## the aqueous cleavage of the Ge-H bond of GeH(GeH3)2-H (a cluster model of germanium) by HF2⁻, 6 further explicit waters, etchant at 1 mol/L, direct path with no adduct
LC-ωPBE-D3(BJ)/SMD//B3LYP-D4 results
remark: this method missed its lab check
G_rel of the reactant complex (RC) at 25 °C, with the infinitely separated reactants set to zero: 32.0 kJ mol⁻¹
transition-state Gibbs energy with respect to the separated reactants at 25 °C (Ge-F bond forming, Ge-H bond breaking, hydrogen transfer): 136.5 kJ mol⁻¹
ΔG of the product complex vs. separated reactants (25 °C): 28.0 kJ mol⁻¹

## wet chemical oxidation of the Si-Si bond in silicon (cluster model Si(OH)3-SiH3) by aqueous HO2⁻, stepwise oxidation mechanism, 6 additional explicit waters, etchant concentration 1 mol/L
ωB97M-V/SMD//B3LYP-D4 results
remark: this method missed its lab check
G_rel of the reactant complex (RC) at 25 °C, with the infinitely separated reactants set to zero: -9.3 kJ mol⁻¹
first transition-state free energy referenced to the reactants at infinite separation (silicon–oxygen bond formation, 25 °C): 16.5 kJ mol⁻¹
Gibbs free energy of the intermediate (adduct) relative to the separated reactants at 25 °C: 0.4 kJ mol⁻¹
Gibbs free energy of TS2 (Si–O formation, Si–Si and O–O cleavage, H transfer) relative to the separated reactants at 25 °C: 30.3 kJ mol⁻¹
ΔG of the product complex vs. separated reactants (25 °C): -560.8 kJ mol⁻¹

## aqueous cleavage of the Ge-F bond of [GeF5-F]²⁻ by OH⁻, dissociative reaction path, 1 M etchant, 3 added explicit waters
ωB97M-V/SMD//B3LYP-D4 results
remark: this method missed its lab check; continuum solvation is poor at so high a charge
G_rel of the reactant complex (RC) at 25 °C, with the infinitely separated reactants set to zero: 30.0 kJ mol⁻¹
Gibbs energy of the reaction intermediate referenced to the infinitely separated reactants (after bond scission, with no group in its place, 25 °C): 134.0 kJ mol⁻¹
ΔG of the product complex vs. separated reactants (25 °C): -3.9 kJ mol⁻¹

## the aqueous cleavage of the Ge-O bond of GeF3-OSiH3 (a cluster model of SiGe's oxide) by HF with H3O⁺, 3 further explicit waters, etchant at 1 mol/L, its parts already together, associative path
PBE0-D3(BJ)/SMD//B3LYP-D4 results
remark: this method missed its lab check
G_rel of the reactant complex (RC) at 25 °C, with the infinitely separated reactants set to zero: 39.8 kJ mol⁻¹
relative free energy ΔG of the adduct IM1 at 25 °C (separated reactants taken as zero): 3.5 kJ mol⁻¹
G(TS2) − G(separated reactants) for the Ge–O bond-forming and H-transfer step at 25 °C: 17.6 kJ mol⁻¹
ΔG of the second intermediate vs. separated reactants (adduct, 25 °C): -2.5 kJ mol⁻¹
G(INT3, adduct) − G(separated reactants) at 25 °C: -7.9 kJ mol⁻¹
ΔG of the product complex vs. separated reactants (25 °C): -2.7 kJ mol⁻¹